First-principles data

| Crystal | Case | Theory | Remark | Result |
|---|---|---|---|---|
| In-Ga-Zn oxide (amorphous, 2:1:2 metal atomic ratio) | O atom (bonded to 2 In and 1 Ga; 3.22 Å from the defect) at an O vacancy holding two H (charge +2; as one H on metal and a hydroxyl; the missing O was bonded to 2 In, 1 Ga and 1 Zn; nearest metals Zn at 1.9 Å, In at 2.2 Å, Ga at 2.4 Å, In at 2.6 Å and Zn at 3.2 Å) | DFT (r2SCAN) | such values missed their lab check; a learned potential made the glass | ¹⁷O quadrupole coupling constant (C_Q) 5.24 MHz; electric field gradient asymmetry parameter 0.59 |
| a-In-Ga-O (cation ratio In:Ga = 1:2) | O atom (bonded to 3 In and 1 Ga; 2.90 Å from the defect) at interstitial H (charge +1; as a hydroxyl; nearest metals Ga at 2.3 Å, In at 2.5 Å, Ga at 2.7 Å, Ga at 2.8 Å and In at 3.1 Å) | LAK on r²SCAN geometries | such values missed their lab check; a learned potential made the glass | ¹⁷O quadrupole coupling constant (C_Q) -1.90 MHz |
| amorphous In-Ga-Zn oxide (In:Ga:Zn = 5:1:6) | O atom (bonded to 1 In, 2 Ga and 1 Zn at 1.90 to 2.19 Å), defect-free, quenched sample 1 | DFT (r2SCAN) | such values missed their lab check; a learned potential made the glass | ¹⁷O quadrupole coupling constant (C_Q) 2.67 MHz; electric field gradient asymmetry parameter 0.67 |
| InGaZnO4 (amorphous) | O atom (neighbours Ga at 1.88 Å (which has 5 O), Zn at 2.10 Å (5 O), In at 2.14 Å (5 O), In at 2.35 Å (5 O); 2.62 Å from the defect) at an O vacancy (charge 0; the missing O was bonded to 3 In and 1 Zn; nearest metals Zn at 1.6 Å, In at 2.0 Å, In at 2.3 Å, In at 2.5 Å and Zn at 3.0 Å) | DFT (r2SCAN) | such values missed their lab check; a learned potential made the glass | ¹⁷O quadrupole coupling constant (C_Q) 4.06 MHz; electric field gradient asymmetry parameter 0.47 |
| In-Ga-Zn oxide (amorphous, 1:1:2 metal atomic ratio) | O atom (bonded to 1 In and 2 Ga; 2.79 Å from the defect) at an O vacancy holding one H (charge +1; as H on metal; the missing O was bonded to 1 Ga and 2 Zn; nearest metals Ga at 1.8 Å, Zn at 2.0 Å, Zn at 2.5 Å, Zn at 3.5 Å and Zn at 3.7 Å) | HSE06 on r²SCAN geometries | such values missed their lab check; a learned potential made the glass | ¹⁷O quadrupole coupling constant (C_Q) 6.16 MHz |
| a-In-Ga-O (cation ratio In:Ga = 3:1) | O atom (bonded to 1 In and 2 Ga; 2.63 Å from the defect) at an O vacancy (charge 0; the missing O was bonded to 1 In and 2 Ga; nearest metals Ga at 1.5 Å, In at 1.9 Å, Ga at 2.4 Å, Ga at 2.7 Å and Ga at 3.5 Å) | HSE06 on r²SCAN geometries | such values missed their lab check; a learned potential made the glass | ¹⁷O quadrupole coupling constant (C_Q) 5.29 MHz |
| amorphous In-Ga-Zn oxide (In:Ga:Zn = 2:1:1) | O atom (bonded to 2 Ga and 1 Zn; 3.89 Å from the defect) at interstitial H (charge +1; as a hydroxyl; nearest metals Zn at 2.3 Å, Ga at 2.4 Å, Zn at 2.9 Å, Zn at 3.0 Å and In at 3.0 Å) | DFT (r2SCAN) | such values missed their lab check; a learned potential made the glass; the structure isn't a minimum in HSE06 | ¹⁷O quadrupole coupling constant (C_Q) 4.86 MHz; electric field gradient asymmetry parameter 0.13 |
| In-Ga-Zn oxide (amorphous, 1:1:4 metal atomic ratio) | O atom (bonded to 2 In, 1 Ga and 1 Zn; 2.86 Å from the defect) at interstitial H (charge -1; as a hydroxyl; nearest metals Zn at 2.5 Å, In at 2.5 Å, Zn at 2.6 Å, Zn at 2.6 Å and In at 2.7 Å) | LAK on r²SCAN geometries | such values missed their lab check; a learned potential made the glass; it may ionize in a larger cell; metals trap two of the electrons, and in HSE06 such forms are almost never as stable as charge +1; includes a lasting rearrangement of the glass | ¹⁷O quadrupole coupling constant (C_Q) -2.20 MHz |
| a-In-Ga-O (cation ratio In:Ga = 2:1) | O atom (bonded to 3 In and 1 Ga at 1.90 to 2.44 Å), defect-free, quenched sample 1 | DFT (r2SCAN) | such values missed their lab check; a learned potential made the glass | ¹⁷O quadrupole coupling constant (C_Q) -2.63 MHz; electric field gradient asymmetry parameter 0.88 |
| In-Ga-Zn oxide (amorphous, 5:1:3 metal atomic ratio) | O atom (bonded to 1 In, 1 Ga and 2 Zn; 3.87 Å from the defect) at an O vacancy holding one H (charge -1; as H on metal; the missing O was bonded to 3 In and 1 Zn; nearest metals In at 1.7 Å, Zn at 2.1 Å, In at 2.5 Å, In at 2.6 Å and In at 3.4 Å) | LAK on r²SCAN geometries | such values missed their lab check; a learned potential made the glass; it may ionize in a larger cell; metals trap two of the electrons, and in HSE06 such forms are almost never as stable as charge +1; the sign means little, as η is near 1 | ¹⁷O quadrupole coupling constant (C_Q) -2.46 MHz |
| Ga2O3 (amorphous) | O atom (bonded to 3 Ga; 3.08 Å from the defect) at an O vacancy (charge 0; the missing O was bonded to 3 Ga; nearest metals Ga at 1.3 Å, Ga at 1.7 Å, Ga at 2.4 Å, Ga at 3.3 Å and Ga at 3.7 Å) | HSE06 on r²SCAN geometries | such values missed their lab check; a learned potential made the glass | ¹⁷O quadrupole coupling constant (C_Q) 6.54 MHz |
| In-Ga-Zn oxide (amorphous, 1:3:2 metal atomic ratio) | O atom (bonded to 2 Ga and 2 Zn; 3.59 Å from the defect) at an O vacancy (charge 0; the missing O was bonded to 2 In and 1 Ga; nearest metals In at 1.6 Å, Ga at 1.9 Å, In at 2.0 Å, Ga at 3.2 Å and Ga at 3.2 Å) | DFT (r2SCAN) | such values missed their lab check; a learned potential made the glass | ¹⁷O quadrupole coupling constant (C_Q) -2.18 MHz; electric field gradient asymmetry parameter 0.41 |
| In-Ga-Zn oxide (amorphous, 3:1:1 metal atomic ratio) | O atom (neighbours In at 2.03 Å (which has 5 O), In at 2.04 Å (4 O), In at 2.15 Å (6 O); 2.81 Å from the defect) at an O vacancy holding one H (charge -1; as H on metal; the missing O was bonded to 3 In and 1 Ga; nearest metals Ga at 1.7 Å, In at 2.4 Å, In at 2.6 Å, In at 2.9 Å and In at 3.4 Å) | HSE06 on r²SCAN geometries | such values missed their lab check; a learned potential made the glass; it may ionize in a larger cell; metals trap two of the electrons, and in HSE06 such forms are almost never as stable as charge +1; includes a lasting rearrangement of the glass; the sign means little, as η is near 1 | ¹⁷O quadrupole coupling constant (C_Q) -3.23 MHz; electric field gradient asymmetry parameter 0.98 |
| a-Ga-Zn-O (cation ratio Ga:Zn = 1:1) | O atom (bonded to 1 Ga and 2 Zn; 3.28 Å from the defect) at an O vacancy (charge +2; the missing O was bonded to 1 Ga and 3 Zn; nearest metals Ga at 2.5 Å, Zn at 2.6 Å, Zn at 2.7 Å, Zn at 2.8 Å and Ga at 3.6 Å) | DFT (r2SCAN) | such values missed their lab check; a learned potential made the glass; includes a lasting rearrangement of the glass | ¹⁷O quadrupole coupling constant (C_Q) 5.50 MHz; electric field gradient asymmetry parameter 0.80 |
| In-Ga-Zn oxide (amorphous, 1:2:1 metal atomic ratio) | O atom (bonded to 1 In and 2 Ga; 3.46 Å from the defect) at an O vacancy holding two H (charge +2; as one H on metal and a hydroxyl; the missing O was bonded to 1 Ga and 3 Zn; nearest metals Zn at 1.8 Å, Zn at 1.9 Å, Zn at 2.1 Å, Ga at 2.4 Å and In at 3.4 Å) | LAK on r²SCAN geometries | such values missed their lab check; a learned potential made the glass | ¹⁷O quadrupole coupling constant (C_Q) 3.20 MHz |
| a-In-Zn-O (cation ratio In:Zn = 1:1) | O atom (bonded to 1 In and 3 Zn; 3.34 Å from the defect) at interstitial H (charge -1; as H on metal; nearest metals Zn at 1.7 Å, Zn at 1.8 Å, In at 2.2 Å, Zn at 3.3 Å and Zn at 3.3 Å) | HSE06 on r²SCAN geometries | such values missed their lab check; a learned potential made the glass; usually not the lowest form at this charge; includes a lasting rearrangement of the glass | ¹⁷O quadrupole coupling constant (C_Q) -2.28 MHz |